The point defect P(Ge) in Y6Ge2SnSe3 (space group P-1) (1 in 6) was studied in HSE06, where its DOS within ~0.4 eV of E_F equals 0.152 states/eV per atom.

Within vdW-DF2, a neutral O interstitial in ScHf3N2 (space group P-3m1) (36-atom cell) is found to have a DOS within ~0.4 eV of E_F of 0.651 states/eV per atom.